Within SCAN+rVV10, Se substituting for Sb (next to 3 Al and 1 Ga) in Ga5Al3Sb8 (Cmm2) (1 in 16) is found to have a theoretical largest spacing between adjacent energy levels near the Fermi level of 0.247 eV and a theoretical HOMO-LUMO gap of 0.000 eV.